Simulation summary

Formula, Space group, System, Method, Remark, Computed Eg [eV], lab value
C2H18ZnN2O12S2, P-1, at 1 GPa, DD-RSH-CAM+SOC, -, 10.4, -
SnIn2SrO6, R-3, -, HSE06, -, 3.9, -
rhombohedral potassium metaniobate, -, +1% (10-10) biaxial strain, B3PW91, -, 3.6, -
PtCuNb16, Cmmm, +0.8% (010) biaxial strain, HSE06, -, 0.0, -
Ge4SeTe3, Pm, at 4 GPa, HSE06, -, 0.4, -
V3Te4, C2/m, -, r²SCAN, -, 0.0, -
MoFeS4Cl, P4/nmm, -, rVV10, -, 0.0, -
Mo2Ba3O9, R-3m, -, PBEsol, -, 2.1, -
CdHg2S2Se, R3m, "-2.25% biaxial strain in the (0001) plane, other dimensions held", WC, -, 0.0, -
Co2B (dicobalt boride), I4/mcm, uniaxially strained by +1% along [110], HSE12s, doubtful: it relaxed to a cell whose proportions differ from the given one's by over 8%, 0.0, "unstrained Co2B (I4/mcm): band gap = 0 eV (a metal, no gap)"
Cu2SrBaO8, P1, -, GW (G0W0 from r2SCAN), -, 1.9, -
Ge4H8N2S2, C2/c, -, optB88-vdW, -, 2.4, -